Computed values

formula  space group  case  theory  remark  result
Cd3HgZn4S8  Pm  neutral F interstitial, 32-atom cell, from the pure elements  HSE06  doubtful: it includes the strain energy of another functional's geometry  formation enthalpy -0.7 eV
SnPtS2Te2  Pm, #6  S_i^{×} defect, 24 atoms per supercell, pure elements as reference  rVV10  -  formation enthalpy 0.9 eV
SrZnOTe  P63mc  -  HSE06  -  length of lattice vector a 4.183 Å; c-axis lattice parameter 12.47 Å; ρ 5.214 g/cc; mean NN distance 2.234 Å; shortest interatomic distance 1.897 Å
Nb2WRuO8  Cmmm, #65  -  LDA  -  calculated band-gap energy 0.0 eV
Cd2HgS2Se  Imm2, #44  (010) slab, t_film = 4.2 Å  r2SCAN+D3(BJ)  -  electron affinity 3.9 eV
CrIr5  P4/mmm, #123  (110) slab, t_film = 3.8 Å  optB88-vdW  -  calculated band-gap energy 0.0 eV
rhombohedral BaTiO3  -  Rb_Ba defect, site fraction 1/9  r2SCAN  -  length of lattice vector a 5.681 Å; c-axis lattice parameter 6.991 Å; doped-site bond distance d_avg, averaged over the 12 nearest neighbours 2.886 Å; change in cell volume per atom 0.005 %
Sr4Se3Te  I4/mmm, #139  -  PET-OMAD-S (machine-learned potential)  -  formation energy from the elements -2.0 eV/atom
Sr2Pt4Zn3Al  P-4m2, #115  V_Zn^{×} defect (4-fold site), 40 atoms per supercell, pure elements as reference  mBEEF  doubtful: it includes the strain energy of another functional's geometry  formation enthalpy 1.7 eV
AlInN2  Cmmm, #65  -  vdW-DF-cx  -  G_VRH 59.95 GPa; isotropic Young's modulus in the Voigt–Reuss–Hill (VRH) scheme 157.8 GPa; Hill-averaged Poisson ratio 0.316; Vickers hardness predicted by an empirical model 9.052 GPa; vL (polycrystal) 6.574 km/s; polycrystalline shear wave velocity 3.410 km/s
Sr2Ir3AgSn4  P-4m2  -  HISS  -  density of electronic states g(E) within roughly 0.4 eV on either side of the Fermi level 0.494 states/eV per atom
Ca2Pt7CuP3  I-4m2  neutral Pt vacancy (site 3 of 4), 26-atom cell, from the pure elements  r2SCAN  -  formation enthalpy 1.3 eV
CsKPdH4  I-4m2, #119  (100) slab, t_film = 12.1 Å  r2SCAN  -  electron affinity 1.6 eV
CaRuAsF  P4/nmm  -  HSE06  -  calculated band-gap energy 0.0 eV
TaNb4Ru5  P4/m, #83  -  PET-OMAD-S (machine-learned potential)  without LO-TO splitting  ω_max(Γ) 235 cm-1
Ti10FeSb5  C2, #5  V_Sb^{×} defect (next to 2 Fe and 8 Ti), supercell of 32 atoms  PBEsol  -  density of electronic states g(E) within roughly 0.4 eV on either side of the Fermi level 1.051 states/eV per atom; largest on-site spin moment 0.000 μB
beta-Ni2P2O7  -  (110) slab, t_film = 14.9 Å  PBEsol+DMFT  not the ground state  maximum PM-phase persistent d-shell moment 1.912 μB; largest instantaneous d-shell moment m_inst 1.935 μB
InZr5N4  C2/m  -  PBEsol  -  formation energy from the elements -1.0 eV/atom
BaZn2Sb2  P4/nmm, #129  (100) slab, t_film = 12.6 Å  HSE06  -  workfunction 3.7 eV
Al2Te3  Cc, #9  (010) slab, t_film = 6.3 Å  rev-vdW-DF2  -  electron affinity 4.3 eV
Mg8Bi  I4/mmm  (100) surface, 14.6 Å film  MS-PBEl  -  density of electronic states g(E) within roughly 0.2 eV on either side of the Fermi level 0.402 states/eV per atom
Cs2TiClBr5  I4mm, #107  (100) slab, t_film = 14.9 Å  r2SCAN+SOC  doubtful: it includes the strain energy of another functional's geometry  surface formation energy 0.1 J m-2
Ti3V2N4  C2/m  (001) surface, 6.2 Å film  BEEF-vdW  -  density of electronic states g(E) within roughly 0.2 eV on either side of the Fermi level 0.798 states/eV per atom
ScWCr4  F-43m, #216  Sc_Cr^{×} defect, 24 atoms per supercell, pure elements as reference  LDA  doubtful: it includes the strain energy of another functional's geometry  formation enthalpy 1.1 eV
RuAgCu2  P3m1  (11-20) surface, 6.6 Å film  PBEsol  -  mean NN distance 2.471 Å; vertical distance between the film's topmost and bottommost nuclei 5.766 Å; shortest interatomic distance 2.393 Å
UPO4Cl  Cmcm, #63  -  r2SCAN  -  net spin moment 0.3 μ_B/atom
SrCa3Pt  Pm-3m, #221  Sr_Pt^{×} defect, supercell of 40 atoms  HSE12  -  density of electronic states g(E) within roughly 0.4 eV on either side of the Fermi level 0.547 states/eV per atom
BiAsS3  Pnma  -  PET-OMat-S (machine-learned potential)  -  G_VRH 8.17 GPa; isotropic Young's modulus in the Voigt–Reuss–Hill (VRH) scheme 21.28 GPa; Hill-averaged Poisson ratio 0.303; vL (polycrystal) 2.407 km/s; polycrystalline shear wave velocity 1.280 km/s; Debye temperature derived from elastic moduli 145.0 K
Co2CuAl3  P4/mmm, #123  (101) slab, t_film = 13.4 Å  BLYP  -  density of electronic states g(E) within roughly 0.2 eV on either side of the Fermi level 0.546 states/eV per atom
RbCuC2  P42/mmc, #131  V_Cu^{×} defect, 32 atoms per supercell, pure elements as reference  r2SCAN+D3(BJ)-ATM  -  formation enthalpy 3.5 eV
CaZr5N6  C2/m, #12  (010) slab, t_film = 9.7 Å  HISS  doubtful  density of electronic states g(E) within roughly 0.2 eV on either side of the Fermi level 0.254 states/eV per atom
BaGa3Al  I4mm  -  PBEsol  -  calculated band-gap energy 0.0 eV